Computed values

| compound | case | method | remark | log10 of net reaction events per site per second at 150 °C, disregarding competing reactions | log10 of net reaction events per site per second at 250 °C, disregarding competing reactions | log10 of net reaction events per site per second at 350 °C, disregarding competing reactions |
|---|---|---|---|---|---|---|
| clean Rh(111) surface | reaction HfCl4 → HfCl3* + Cl* at a full inhibitor layer of (dimethylamino)trimethylsilane (bound by SiMe3(NMe2) → SiC5H14N* + ½ H2; 2.0 per nm²), at a gas pressure of 10 Pa, in a 0.99 nm² simulation cell | transition-state theory on optB88-vdW//r²SCAN+rVV10 | not checked against measurements; from a constrained structure, not a true saddle; its electronic state is in doubt; r2SCAN+rVV10's magnetism here may be an artefact; the inhibitors move aside, over an unknown barrier; the product can fall back, so it assumes a further step that takes 1 s; the rate leaves out the wait in a deeper state, so may be far too fast; the top may be a constrained point on the way into the layer; with estimated vibrations | -1.1 | -3.3 | -4.8 |
| clean (100)-oriented TiN surface | reaction [C4H7O2]* + Mo(CO)6 → [C4H7O2]Mo(CO)5* + CO at a full inhibitor layer of butanoic acid (bound by nPrCOOH → C4H7O2* + ½ H2; 5.6 per nm²), at a gas pressure of 10 Pa, in a 1.78 nm² simulation cell | transition-state theory on r²SCAN+rVV10 | not checked against measurements; from a constrained structure, not a true saddle; the final products' energy is unknown; with estimated vibrations | -67.6 | -55.0 | -46.5 |